* Nb (Im-3m): r²SCAN mean density of states in a window of roughly ±0.4 eV centred on E_F 1.408 states/eV per atom
* Tl2MnSnCl6 (R-3), (11-20) surface, 3.7 Å film: r²SCAN (remark: not the ground state) surface energy γ 0.25 J m⁻²
* TiV2C2 (R-3m), (11-20) surface, 10.3 Å film: v2-sregTM vacuum work function 3.63 eV
* La6Ni4N6Sb3P (Amm2): r²SCAN formation energy from the elements -1.04 eV per atom
* Pt6Cr2B (Fm-3m, cubic), (111) facet, 4.6 Å thick film: optB86b-vdW+SOC vacuum work function 5.54 eV
* CoFe4 (Fmmm, orthorhombic), (010) facet, 4.0 Å thick film: GGA-PBEsol mean density of states in a window of roughly ±0.2 eV centred on E_F 1.076 states/eV per atom, largest on-site spin moment 2.679 μ_B
* RuYb2H6 (Fm-3m, cubic), neutral point defect V_Yb, 36-atom supercell, referenced to the pure elements: SCAN+rVV10 (remark: doubtful: it includes the strain energy of another functional's geometry) energy of formation 7.78 eV
* MgRuO4 (P21/c), (001) surface, 10.0 Å film: MS0 vacuum work function 5.57 eV
* Hf4SiN3 (P63/mmc, hexagonal), neutral point defect He_i, 64-atom supercell, referenced to the pure elements: PET-MAD-S 1.6 (machine-learned potential) energy of formation 2.43 eV
* RhFe2Cr (I4/mmm, tetragonal): PET-OMat-S (machine-learned potential) elastic modulus C44 111.3 GPa, ν_H 0.280, longitudinal acoustic velocity (polycrystalline average) 5.312 km s⁻¹, polycrystalline transverse sound velocity 2.935 km s⁻¹, θ_D from the mean sound velocity 418.9 K
* Ga2ZnSe2S2 (P-42m, tetragonal): MS1 formation energy from the elements -0.67 eV per atom
* La3Pd2NiSn3 (P31m), Ga substituting for Sn, 1 in 9: HSE mean density of states in a window of roughly ±0.4 eV centred on E_F 0.274 states/eV per atom